compound	symmetry	functional	formation energy from the elements [eV atom⁻¹]
AuCdCsSe<sub>2</sub>	Cmme, no. 67	DFT-r2SCAN	-0.9
C<sub>3</sub>VZr<sub>2</sub>	P4/mmm, no. 123	PET-OMat-S (machine-learned potential)	-0.6
GaInSb<sub>2</sub>	P3m1, no. 156	DFT-r2SCAN	-0.2
Al<sub>2</sub>GaN<sub>2</sub>P	I-4m2, no. 119	DFT-r2SCAN	-0.8
CN<sub>4</sub>Sn<sub>2</sub>	Aea2, no. 41	PET-OMat-S (machine-learned potential)	0.2
Mg<sub>2</sub>Nb<sub>2</sub>O<sub>7</sub>	C2/m, no. 12	DFT-r2SCAN	-2.9
NbNi2In	P4/mmm	DFT-PBEsol	-0.2
Br<sub>6</sub>CdInRb	P312, no. 149	DFT-PBEsol	-1.2
Ti6Nb2MoNi3	Cmmm	DFT-r2SCAN	-0.2
Ga<sub>2</sub>Li<sub>2</sub>S<sub>3</sub>Se	C2, no. 5	DFT-HSE06	-1.1
AgPdY<sub>2</sub>	Fm-3m, no. 225	DFT-PBEsol	-0.6
Zr3TiTa4Si4	Amm2	r2SCAN+SOC	-0.7
CsF<sub>6</sub>GaRb<sub>2</sub>	P-1, no. 2	PET-MAD-S 1.6+D3(BJ) (machine-learned potential)	-3.1
Al<sub>2</sub>CrGa<sub>2</sub>	Fmmm, no. 69	DFT-HSE06	0.1
RuSi<sub>2</sub>Zr<sub>2</sub>	Immm, no. 71	RPA@r2SCAN	-0.9
C<sub>3</sub>Nb<sub>4</sub>V<sub>2</sub>	P-3m1, no. 164	DFT-PBEsol	-0.5